r2SCAN+D3(BJ) predicts that a neutral C-site vacancy (VC) (site 2 of 3) in C5NbZr4 (#166) (30 atoms per supercell) has an electronic density of states near the Fermi level (within about 0.4 eV) of 0.233 states/eV per atom.